Computed values

According to LDA, (Al, W) co-doped monoclinic HfO2 (P21/c) with 12.5% Al and 6.25% W on the cation sites (fully relaxed, single Hf26Al4W2O64 SQS) (remark: not checked against measurements) has an energy difference from the polar Pca2_1 phase, E − E(Pca2_1) of -66.7 meV per formula unit.
According to PBEsol, monoclinic (P21/c) Hf0.5Zr0.5O2 with Ca on 3.12% of the cation sites and Ta on 6.25% of the cation sites (stress-free, one quasi-random Zr15Hf14Ta2CaO64 cell) (remark: not checked against measurements) has an energy difference from the polar Pca2_1 phase, E − E(Pca2_1) of -54.0 meV per formula unit.
According to r2SCAN, P21/c-phase Hf0.5Zr0.5O2 with 3.12% of the cation sites taken by La and 1.56% of the anion sites taken by H (fully relaxed, single Zr16Hf15LaO63H SQS) (remark: not checked against measurements) has an energy difference from the polar Pca2_1 phase, E − E(Pca2_1) of -41.3 meV per formula unit.
At the r2SCAN+rVV10 level, (Mg, Ta) co-doped monoclinic HfO2 (P21/c) with 6.25% Mg and 12.5% Ta on the cation sites (fully relaxed, single Hf26Ta4Mg2O64 SQS) (remark: not checked against measurements) shows an energy difference from the polar Pca2_1 phase, E − E(Pca2_1) of -57.2 meV per formula unit.
According to r2SCAN, monoclinic (P21/c) ZrO2 with Al on 6.25% of the cation sites, Si on 3.12% of the cation sites and compensating vacancies on 1.56% of the O sites (stress-free, one quasi-random Zr29Al2SiO63 cell) (remark: not checked against measurements; the polar phase is strongly distorted; the monoclinic phase is strongly distorted) has an energy difference from the polar Pca2_1 phase, E − E(Pca2_1) of -37.3 meV per formula unit.
According to HSE06 on r2SCAN+rVV10 geometries, monoclinic (P21/c) HfO2 with Y on 12.5% of the cation sites and compensating vacancies on 3.12% of the O sites, with the dopants clustered on neighbouring sites (stress-free, Hf28Y4O62 cell) (remark: not checked against measurements) has an energy difference from the polar Pca2_1 phase, E − E(Pca2_1) of -52.8 meV per formula unit.
According to r2SCAN+rVV10, tetragonal P42/nmc ZrO2 co-doped with Y on 3.12% of cation sites and H on 1.56% of anion sites (fully relaxed, single Zr31YO63H SQS) (remark: this method missed its lab check) has an energy difference from the polar Pca2_1 phase, E − E(Pca2_1) of 24.5 meV per formula unit.
At the r2SCAN level, the tetragonal P42/nmc phase of HfO2 with La on 6.25% of the cation sublattice, 1.56% of O sites vacant for charge compensation and a further 3.12% vacant without compensation (fully relaxed, single Hf30La2O61 SQS) (remark: the same calculation in r2SCAN+rVV10 missed its lab check; the tetragonal cell is distorted, and is tetragonal only on average) shows an energy difference from the polar Pca2_1 phase, E − E(Pca2_1) of 25.7 meV per formula unit.